Simulation summary

| compound | space group | system | functional | remark | phonon thermal conductivity at 200 K [W/m-K] | phonon thermal conductivity at 400 K [W/m-K] | phonon thermal conductivity at 600 K [W/m-K] |
|---|---|---|---|---|---|---|---|
| cubic GaAs | - | bromine-for-arsenic substitution, defect charge +2, concentration 1e20 cm⁻³, carrier-phonon scattering not included | PBEsol (partly with r2SCAN force constants) + T-matrix and Boltzmann transport | the same calculation in r2SCAN missed its lab check on dopants that give free carriers; the defect's scattering is probably a little low | 30.6 | 17.2 | 11.9 |
| 4H-SiC | P63mc | Be on C's site, 4H polytype, quasi-cubic (k) C site, charge -2, no free-carrier scattering, 1e20 defects/cm³, averaged over directions | PBEsol (partly with r2SCAN force constants) + T-matrix and Boltzmann transport | the same calculation in r2SCAN missed its lab check on dopants that give free carriers; the defect's scattering is probably a little low; the change in the bonds probably reaches beyond the atoms calculated | 445 | 176 | 114 |
| rhombohedral indium gallium zinc oxide (ZnInGaO₄) | R3m, no. 160 | Si_Ga center, ordered cell, q = +1, no phonon-electron scattering, n_def = 1e20 cm⁻³, isotropic average | HSE06 (partly with r2SCAN force constants) + T-matrix and Boltzmann transport | the same calculation in r2SCAN missed its lab check on dopants that give free carriers; the defect's scattering is probably a little low; the real, disordered material conducts heat much less well | 41.1 | 17.0 | 10.8 |
| bixbyite In2O3 | Ia-3 | Li on In's site, C2-symmetric In site, charge -2, no free-carrier scattering, 1e20 defects/cm³ | r2SCAN + T-matrix and Boltzmann transport | this method missed its lab check on dopants that give free carriers; the defect's scattering is probably a little low; the change in the bonds probably reaches beyond the atoms calculated; rough, as an atom is too loosely held to be harmonic | 16.8 | 8.34 | 5.78 |
| cubic boron arsenide | F-43m, no. 216 | Ru_B center, defect charge +1, concentration 1e20 cm⁻³, carrier-phonon scattering not included | HSE06 (partly with r2SCAN force constants) + T-matrix and Boltzmann transport | the same calculation in r2SCAN missed its lab check on dopants that give free carriers; from a small supercell, whose images affect the defect strongly | 201 | 137 | 111 |
| magnesium oxide (MgO) | - | Alᵢ center, defect charge +3, concentration 1e20 cm⁻³, carrier-phonon scattering not included | PBEsol (partly with r2SCAN force constants) + T-matrix and Boltzmann transport | the same calculation in r2SCAN missed its lab check on dopants that give free carriers; the defect's scattering is probably a little low | 41.2 | 25.0 | 17.8 |
| gallium nitride (GaN) | - | As_N center, charge state 0, defect concentration 1×10²⁰ cm⁻³, orientational average | PBEsol (partly with r2SCAN force constants) + T-matrix and Boltzmann transport | the same calculation in r2SCAN missed its lab check | 171 | 91.4 | 64.4 |
| α-alumina | - | Mn_Al center, orientation-averaged, defect charge -1, spin moment 5 μ_B, concentration 1·10²⁰ cm⁻³, neglecting scattering by free electrons and holes | PBEsol (partly with r2SCAN force constants) + T-matrix and Boltzmann transport | the same calculation in r2SCAN missed its lab check on dopants that give free carriers; the defect's scattering is probably a little low; leaves out scattering by the defect's spin or reorientation | 50.7 | 21.6 | 14.4 |
| rutile tin dioxide | P4₂/mnm, no. 136 | P_Sn center, direction-averaged, q = +1, n_def = 1e20 cm⁻³, carrier-phonon scattering not included | r2SCAN + T-matrix and Boltzmann transport | this method missed its lab check on dopants that give free carriers; the defect's scattering is probably a little low | 54.0 | 27.0 | 18.1 |
| zinc-blende InP | F-43m | Sb on In's site, charge +1, 1 unpaired electron, no free-carrier scattering, 1e20 defects/cm³ | HSE06 (partly with r2SCAN force constants) + T-matrix and Boltzmann transport | the same calculation in r2SCAN missed its lab check on dopants that give free carriers; the defect's scattering is probably a little low; leaves out scattering by the defect's spin or reorientation; from a small supercell, whose images affect the defect strongly | 29.7 | 17.7 | 12.5 |
| zinc oxide (ZnO) | - | As_Zn center, direction-averaged, q = +1, n_def = 1e20 cm⁻³, carrier-phonon scattering not included | r2SCAN + T-matrix and Boltzmann transport | this method missed its lab check on dopants that give free carriers; the defect's scattering is probably a little low | 33.6 | 19.5 | 13.6 |
| C | Fd-3m | interstitial F, neutral, 1 unpaired electron, 1e20 defects/cm³ | r2SCAN + T-matrix and Boltzmann transport | this method missed its lab check; leaves out scattering by the defect's spin or reorientation; rough, as an atom is too loosely held to be harmonic | 1130 | 685 | 535 |
| zinc-blende boron phosphide | F-43m, no. 216 | C_P center, defect charge -1, concentration 1e20 cm⁻³, carrier-phonon scattering not included | r2SCAN + T-matrix and Boltzmann transport | this method missed its lab check on dopants that give free carriers | 641 | 257 | 164 |
| beta-gallium oxide | - | Fe_Ga center, oct. Ga site, uncharged, 5 unpaired e⁻, defect conc. 1E20/cm³, direction-averaged | r2SCAN + T-matrix and Boltzmann transport | this method missed its lab check; leaves out scattering by the defect's spin or reorientation; the change in the bonds probably reaches beyond the atoms calculated | 31.6 | 13.3 | 8.55 |
| zinc-blende Ge₀.₅Si₀.₅ | F-43m, no. 216 | P_Si center, ordered model, q = +1, n_def = 1×10²⁰ cm⁻³, without phonon-carrier scattering | PBEsol (partly with r2SCAN force constants) + T-matrix and Boltzmann transport | the same calculation in r2SCAN missed its lab check on dopants that give free carriers; the real, disordered material conducts heat much less well | 153 | 73.1 | 46.4 |
| silicon (Si) | - | Ir_Si center, neutral charge state, 1 unpaired electron, defect concentration 1 × 10²⁰ cm⁻³ | PBEsol (partly with r2SCAN force constants) + T-matrix and Boltzmann transport | the same calculation in r2SCAN missed its lab check; leaves out scattering by the defect's spin or reorientation; rough, as its electronic state depends on the k-points | 53.5 | 33.7 | 25.1 |